Computed values

Compound & Symmetry & System & Theory & Remark & Specific surface energy [J/m2] \\
\hline
monoclinic calcium iridium germanide (Ca$_{3}$Ir$_{2}$Ge$_{4}$) & C2/m & (010) surface, 4.3 Å thick film & optB88-vdW & doubtful: it includes the strain energy of another functional's geometry & 1.07 \\
Fe2PdAl2B2 & Cmmm & (100) surface, 7.2 Å film & HISS & doubtful: it includes the strain energy of another functional's geometry & 2.38 \\
trigonal potassium lithium mercury fluoride (KLiHgF$_{6}$) & P312 & (11$\bar{2}$0) surface, 8.1 Å thick film & mBEEF & doubtful: it includes the strain energy of another functional's geometry & 0.21 \\
orthorhombic Nb-W-Mo compound Nb$_{6}$WMo$_{5}$ & Immm & (001) surface, 13.6 Å thick film & PET-MAD-S 1.6 (machine-learned potential) & - & 2.58 \\